Q: What does PBEsol give for the band of the twist of CH2 bonded to O and Ru (mixed with the rock of CH2 bonded to O and Ru; one mode per cell) at the reacting site after the step OMe* → H2C=O* + H* (earlier: OMe is adsorbed alone) on clean Ru(0001) (1.0 nm² surface cell) (remark: such values missed their lab check in r2SCAN+rVV10; the product may have lower forms)?
A: The ω_harm is 1122 cm⁻¹.

Task: estimate the rev-vdW-DF2 result for the band of the Si-Cl stretch of Cl bonded to Si (2 modes per cell) at the reacting site after the step HfCl3* → HfCl2* + Cl* (earlier: HfCl4 dissociates at its bond to Cl) on p(2×2) buckled-dimer reconstruction of clean Si(100) (1.2 nm² surface cell) (remark: the product may have lower forms).
Answer: intensity-weighted mean harmonic frequency 493 cm⁻¹

Task: estimate the rev-vdW-DF2 result for the band of the skeletal bend at N bonded to two C, Hf and Zn (mixed with the skeletal bend at Hf bonded to three N and O; Zn-N stretch of N bonded to two C, Hf and Zn; one mode per cell) at the reacting site after the step Zn-O-H* + Hf(NMe2)4 → Zn-O-Hf(NMe2)3* + HNMe2 (earlier: ZnMe2 binds at O-H and loses Me as CH4, then H2O replaces the grafted group's Me with OH, releasing CH4) on hydroxylated (101) face of α-cristobalite SiO2 with 4.9 OH nm⁻² present as single silanols (1.6 nm² surface cell) (remark: such values missed their lab check in r2SCAN+rVV10; the product may have lower forms).
Answer: ω_harm 370 cm⁻¹

Task: estimate the r2SCAN result for N on P's site next to S on P's site in zinc-blende GaP in F-43m (charge +1, Cs symmetry, local vibrational mode: the 3rd highest of 3).
Answer: harmonic vibrational wavenumber 459 cm⁻¹, harmonic wavenumber for a supercell of 64 lattice sites with single-k-point sampling 468 cm⁻¹ and harmonic wavenumber after ¹⁴N → ¹⁵N isotopic substitution at the defect N atom 445 cm⁻¹

Task: estimate the PBEsol at r2SCAN's lattice result for Li on Zn's site next to a vacancy of Zn in zinc-blende ZnSe in F-43m (charge -1, Cs symmetry, local vibrational mode: the highest of 2).
Answer: harmonic wavenumber for a supercell of 64 lattice sites with single-k-point sampling 402 cm⁻¹

Q: What does PBEsol give for the band of the W-O stretch of O bonded to C and W (mixed with the symmetric W-C stretch of C bonded to Mo, O and three W; 2 modes per cell) at the reacting site after the step Mo(CO)6 → Mo(CO)5* + CO* on clean W(110) (1.1 nm² surface cell) (remark: such values missed their lab check in r2SCAN+rVV10; the product may have lower forms)?
A: The intensity-weighted mean harmonic frequency is 371 cm⁻¹.

Q: What does RPBE give for C on S's site next to C on S's site in 2H-MoS2 in P63/mmc (2H polytype, at the measured lattice, charge -2, D3h symmetry, local vibrational mode: the 3rd highest of 4, shared by the defect's C and C, 2-fold degenerate)?
A: The harmonic vibrational wavenumber is 675 cm⁻¹.

Task: estimate the rev-vdW-DF2 result for the band of the wag of NH2 bonded to Hf and Si (mixed with the twist of NH2 bonded to Hf and Si; the highest in wavenumber of 3 such; one mode per cell) at the reacting site before the step N-HfCl3* + N2H4 → N-HfCl2(NHNH2)* + HCl (earlier: HfCl4 binds at N-H and loses Cl as HCl) on β-Si3N4(0001) covered with NH2 (6.0 nm⁻²) and NH (6.0 nm⁻²) (1.5 nm² surface cell) (remark: such values missed their lab check in r2SCAN+rVV10).
Answer: ω_harm 925 cm⁻¹